When a single H adatom on Os(0001) is calculated with r2SCAN+rVV10, the shortest adatom–Os bond length at the global-minimum site is 1.93 Å, the adatom z coordinate at its ground-state site, with the clean surface's topmost atom at z = 0 is 1.08 Å, the QTAIM (Bader) charge at the minimum-energy site is -0.27 e, the adatom local spin magnetic moment, magnitude, by Hirshfeld analysis at the energetically most favourable site is 0.00 μB and the energy of the hcp hollow relative to the fcc hollow is 0.064 eV.